Calculated properties

β-gallium oxide, iron–hydrogen complex (Fe_Ga–Hᵢ), defect charge +1, Ga site with coordination number 6, local symmetry Cs
functional: HSE06 at r2SCAN's lattice
bond length r(H–O) in the defect centre: 1.051 Å
H···A distance (A = nearest acceptor faced by the defect H, here O): 1.417 Å

monoclinic hafnium oxide [P2₁/c], hydrogen–oxygen complex (Hᵢ–Oᵢ), defect charge +1, O site with CN = 3, C1 point symmetry
functional: PBEsol at r2SCAN's lattice
bond length r(H–O) in the defect centre: 0.996 Å
H···A distance (A = nearest acceptor faced by the defect H, here O): 1.808 Å
O-O bond distance at the defect site: 1.487 Å